{"formula": "(11-20)-oriented ZnHgSeTe surface", "sg": "P3m1", "case": "10.7 Å thick", "xc": "HSE06", "electron affinity χ [eV]": 4.09}
{"formula": "Al3CuNiPdZr2Hf", "sg": "Pm", "xc": "HISS+SOC", "mean density of states in a window of roughly ±0.4 eV centred on E_F [states/eV per atom]": 0.416}
{"formula": "alpha-Pd3Nb", "case": "Ga-for-Nb substitution (Ga_Nb), on 1 of 9 sublattice sites", "xc": "PET-MAD-S 1.6 (machine-learned potential)", "substitutional energy [eV]": -0.20}
{"formula": "FeIn2Se4", "sg": "I-4", "case": "Bi substituting for Fe, 1 in 5", "xc": "HSE06", "remark": "doubtful: the moment doesn't fit the electron count, so bands are partly filled on this k-mesh", "computed largest E_g near the Fermi energy [eV]": 1.857, "computed HOMO-LUMO gap [eV]": 0.000, "net spin magnetisation per cell [μB]": 15.25, "maximum spin magnetic moment on a single atom [μB]": 3.523}
{"formula": "HgCu2SiSeSTe2", "sg": "Cm", "xc": "PET-MAD-S 1.6 (machine-learned potential)", "E_f [eV/atom]": -0.26}
{"formula": "Ag8Cu", "sg": "P-1", "case": "(001) surface, 6.1 Å film", "xc": "r²SCAN", "computed band-gap energy [eV]": 0.00}
{"formula": "Sr2AsBr", "sg": "I4_1/amd", "xc": "PBEsol", "hole conductivity effective mass (directional harmonic mean) [m_0]": 0.497}
{"formula": "Hf2Zr2Co2In5", "sg": "P2/m", "case": "neutral Co-on-Zr antisite, 33-atom cell", "xc": "r²SCAN", "remark": "doubtful", "mean density of states in a window of roughly ±0.4 eV centred on E_F [states/eV per atom]": 0.520, "spin polarization near E_F [%]": -2.72, "net spin magnetisation per cell [μB]": 4.26, "maximum spin magnetic moment on a single atom [μB]": 2.072}
{"formula": "ZnIr2Cr", "sg": "P4/mmm", "xc": "vdW-DF-cx", "mean density of states in a window of roughly ±0.2 eV centred on E_F [states/eV per atom]": 0.652, "average electron speed at the Fermi level [10⁵ m/s]": 5.055}
{"formula": "(101)-oriented Sm2SbO2 surface", "sg": "I4/mmm", "case": "3.7 Å thick", "xc": "PBEsol", "surface energy σ [J/m²]": 0.80}
{"formula": "SnPtSc2", "sg": "P4/mmm", "xc": "r²SCAN", "cell volume per atom [Å^3/atom]": 20.4}
{"formula": "(101)-oriented Al2Zn4Ca surface", "sg": "I4/mmm", "case": "12.3 Å thick", "xc": "HSE06", "computed band-gap energy [eV]": 0.00}
{"formula": "FeYF6", "sg": "C2/m", "case": "two-dimensional crystal, 1 monolayer", "xc": "LDA", "electron affinity χ [eV]": 6.94}
{"formula": "MoNbS2Se2", "sg": "Imm2", "case": "As-for-S substitution (As_S) (next to 3 Nb), on 1 of 8 sublattice sites", "xc": "LDA", "mean density of states in a window of roughly ±0.4 eV centred on E_F [states/eV per atom]": 0.413}
{"formula": "(311)-oriented L12 CuAu3 surface", "case": "6.0 Å thick", "xc": "HSE06", "remark": "doubtful: it includes the strain energy of another functional's geometry", "surface energy σ [J/m²]": 1.11}
{"formula": "Au2AgIn2", "sg": "Pmmn", "xc": "r²SCAN", "lattice parameter a [angstrom]": 4.626, "lattice parameter b [angstrom]": 4.690, "unit-cell edge length c [angstrom]": 9.750}